Computed values

m-HfO₂, Ca_Hf-N_O complex, charge -2, spin 1/2, on the O site with 4 Hf at a mean 2.20 Å, about C1 symmetry, nucleus: Hf with 6 O at 2.04 to 2.30 Å and 1 N at 2.14 Å, 2.14 Å from the atom with the most spin by DD-PBE0 on HSE06 geometries (remark: the isotropic part lacks core polarization) => isotropic component of the ¹⁷⁷Hf hyperfine tensor -18.9 MHz, ¹⁷⁷Hf dipolar HFC A_dip (A∥ = A_iso + 2A_dip) 1.00 MHz